Zr3PdCu2 (space group No. 123) / r²SCAN / net magnetic moment μ: 0.0 μB/atom
TaV2O6 (space group No. 38) / r²SCAN+U / net magnetic moment μ: 0.3 μB/atom
Pd3Pt4Ag2 (space group No. 156) / r²SCAN / net magnetic moment μ: 0.0 μB/atom
Sc8RhIn3 (space group No. 186) / r²SCAN / net magnetic moment μ: 0.0 μB/atom
Sr2Mg3In2 (space group No. 12) / r²SCAN / net magnetic moment μ: 0.0 μB/atom
Hf2FeAg (space group No. 123) / r²SCAN / net magnetic moment μ: 0.0 μB/atom
VRu (space group No. 10) / r²SCAN / net magnetic moment μ: 0.0 μB/atom
MnCoSi (space group P-62m) / r²SCAN / net magnetic moment μ: 1.4 μB/atom
CuMg2F6 (space group No. 64) / r²SCAN+U / net magnetic moment μ: 0.1 μB/atom
Ti8NiSn2 (space group No. 8) / r²SCAN / net magnetic moment μ: 0.0 μB/atom
Li3Ce3NpS8 (space group No. 166) / r²SCAN / net magnetic moment μ: 0.4 μB/atom
Sc2MgS (space group R3m) / r²SCAN / net magnetic moment μ: 0.0 μB/atom